Simulation summary

fcc Al(111) on top of orthorhombic Ca3VN3(010) / r²SCAN+rVV10 (remark: this method failed a lab check: work of separation) / work per unit area to separate the interface into two free surfaces: 1.28 J/m²
TiO2(100) [P4_2/mnm]/trirutile MgTa2O6(100) heterostructure / r²SCAN+rVV10 with HSE06 band edges / valence band discontinuity ΔE_v (positive if higher in TiO2): 0.283 eV / conduction band discontinuity ΔE_c (positive if higher in TiO2): -0.786 eV